Calculations on tetrakis(tert-butoxo)hafnium adsorbed on a full inhibitor layer of butylphosphonic acid (bound by BuPO3H2 → PC4H10O3* + ½ H2; 5.7 per nm²) on clean ruthenium (0001) surface (1.57 nm² cell, gas at 10 Pa) with transition-state theory on optB88-vdW//r2SCAN+rVV10 (remark: not checked against measurements; the reference layer relaxed to a lower form; with estimated vibrations) yield a log10(equilibrium coverage) of the molecularly adsorbed species at 250 °C, as a fraction of sites and with reactions neglected of -6.2.
Calculations on dichlorobis(cyclopentadienyl)hafnium adsorbed on a full inhibitor layer of acetic acid (bound by AcOH + OH* → C2H3O2* + H2O; 3.4 per nm²) on amorphous SiO₂ with 4.1 OH per 100 Å² of surface (1.45 nm² cell, gas at 10 Pa) with transition-state theory on HSE06-D3(BJ)//r2SCAN+rVV10 (remark: not checked against measurements; one patch of a glass that a learned potential made; the slab has a lower form; with estimated vibrations) yield a log10(equilibrium coverage) of the molecularly adsorbed species at 250 °C, as a fraction of sites and with reactions neglected of -4.9.
Calculations on bis(tert-butylimido)bis(dimethylamido)molybdenum adsorbed on a full inhibitor layer of ethanol (bound by EtOH + OH* → C2H5O* + H2O; 5.4 per nm²) on amorphous Al₂O₃ with 7.2 OH per 100 Å² of surface (1.11 nm² cell, gas at 10 Pa) with transition-state theory on optB88-vdW//r2SCAN+rVV10 (remark: not checked against measurements; crowded by its periodic images; one patch of a glass that a learned potential made; the slab has a lower form; with estimated vibrations) yield a log10(equilibrium coverage) of the molecularly adsorbed species at 250 °C, as a fraction of sites and with reactions neglected of -5.1.
With transition-state theory on optB88-vdW//r2SCAN+rVV10, we obtain for HfCl4 adsorbed on a full inhibitor layer of HCOOH (bound by HCOOH → CHO2* + ½ H2; 7.4 per nm²), less one molecule per cell, on clean tungsten (110) surface (1.48 nm² cell, gas at 10 Pa) (remark: not checked against measurements; with estimated vibrations) a log10(equilibrium coverage) of the molecularly adsorbed species at 250 °C, as a fraction of sites and with reactions neglected of 0.0.
With transition-state theory on HSE06-D3(BJ)//r2SCAN+rVV10, we obtain for H2 adsorbed on amorphous WO3 with 4.1 OH per nm² (a model of tungsten's native oxide) (1.46 nm² cell, gas at 10 Pa) (remark: not checked against measurements; one patch of a glass that a learned potential made) a log10(equilibrium coverage) of the molecularly adsorbed species at 250 °C, as a fraction of sites and with reactions neglected of -7.8.
Calculations on bis(tert-butylimido)bis(dimethylamido)molybdenum adsorbed on a full inhibitor layer of pyridine (bound by pyridine → C5H4N* + ½ H2; 4.6 per nm²), less one molecule per cell, on bare Mo(110) (1.54 nm² cell, gas at 10 Pa) with transition-state theory on optB88-vdW//r2SCAN+rVV10 (remark: not checked against measurements; its electronic state is in doubt; with estimated vibrations) yield a log10(equilibrium coverage) of the molecularly adsorbed species at 250 °C, as a fraction of sites and with reactions neglected of -5.6.
Calculations on pyridine adsorbed on Si(100)-(2×1), with one H on each dimer atom (1.18 nm² cell, gas at 10 Pa) with transition-state theory on HSE06-D3(BJ)//r2SCAN+rVV10 (remark: not checked against measurements) yield a log10(equilibrium coverage) of the molecularly adsorbed species at 250 °C, as a fraction of sites and with reactions neglected of -9.1.
With transition-state theory on rev-vdW-DF2//r2SCAN+rVV10, we obtain for WF6 adsorbed on a full inhibitor layer of aniline (bound by aniline → C6H6N* + ½ H2; 4.5 per nm²) on bare TiN(100) (1.78 nm² cell, gas at 10 Pa) (remark: not checked against measurements; with estimated vibrations) a log10(equilibrium coverage) of the molecularly adsorbed species at 400 °C, as a fraction of sites and with reactions neglected of -8.9.
With transition-state theory on r2SCAN+rVV10, we obtain for aniline adsorbed on amorphous HfO₂ with 6.7 OH per 100 Å² of surface (1.19 nm² cell, gas at 10 Pa) (remark: not checked against measurements; one patch of a glass that a learned potential made) a log10(equilibrium coverage) of the molecularly adsorbed species at 250 °C, as a fraction of sites and with reactions neglected of -1.6.
With transition-state theory on optB88-vdW//r2SCAN+rVV10, we obtain for tricarbonyl(trimethylenemethane)ruthenium adsorbed on a full inhibitor layer of (dimethylamino)trimethylsilane (bound by SiMe3(NMe2) + H* → SiC3H9* + C2H7N; 2.5 per nm²), less one molecule per cell, on amorphous Si2N2O with 1.7 NH2, 3.4 OH and 3.4 NH per nm² (1.18 nm² cell, gas at 10 Pa) (remark: not checked against measurements; one patch of a glass that a learned potential made; the slab has a lower form; with estimated vibrations) a log10(equilibrium coverage) of the molecularly adsorbed species at 250 °C, as a fraction of sites and with reactions neglected of -6.9.
Calculations on (cyclopentadienyl)tris(dimethylamido)hafnium adsorbed on a full inhibitor layer of pyridine (bound by pyridine → C5H4N* + ½ H2; 4.7 per nm²), less one molecule per cell, on clean copper (111) surface (1.48 nm² cell, gas at 10 Pa) with transition-state theory on rev-vdW-DF2//r2SCAN+rVV10 (remark: not checked against measurements; with estimated vibrations) yield a log10(equilibrium coverage) of the molecularly adsorbed species at 250 °C, as a fraction of sites and with reactions neglected of -9.1.
Calculations on bis(ethylcyclopentadienyl)ruthenium adsorbed on a full inhibitor layer of trimethoxy(propyl)silane (bound by Si(nPr)(OMe)3 + H* → SiC5H13O2* + CH4O; 1.6 per nm²), less one molecule per cell, on amorphous Ta2O5 with 4.7 OH per nm² (1.27 nm² cell, gas at 10 Pa) with transition-state theory on optB88-vdW//r2SCAN+rVV10 (remark: not checked against measurements; one patch of a glass that a learned potential made; the slab has a lower form; with estimated vibrations) yield a log10(equilibrium coverage) of the molecularly adsorbed species at 250 °C, as a fraction of sites and with reactions neglected of -2.3.
Calculations on bis(ethylcyclopentadienyl)ruthenium adsorbed on a full inhibitor layer of pivalic acid (bound by tBuCOOH + NH2* → C5H9O2* + NH3; 3.4 per nm²) on a-Si₃N₄ with 4.3 NH₂/nm² and 4.3 NH/nm² (1.16 nm² cell, gas at 10 Pa) with transition-state theory on rev-vdW-DF2//r2SCAN+rVV10 (remark: not checked against measurements; one patch of a glass that a learned potential made; the slab has a lower form; with estimated vibrations) yield a log10(equilibrium coverage) of the molecularly adsorbed species at 250 °C, as a fraction of sites and with reactions neglected of -9.6.
With transition-state theory on ωB97M-V//r2SCAN+rVV10, we obtain for bis(ethylcyclopentadienyl)ruthenium adsorbed on a full inhibitor layer of 3-hexyne (bound by hexyne + H* → C6H11*; 3.0 per nm²), less one molecule per cell, on hydroxylated monoclinic ZrO2(-111), with 4.5 bridging OH per nm² (1.33 nm² cell, gas at 10 Pa) (remark: not checked against measurements; the reference layer relaxed to a lower form; with estimated vibrations) a log10(equilibrium coverage) of the molecularly adsorbed species at 250 °C, as a fraction of sites and with reactions neglected of -5.9.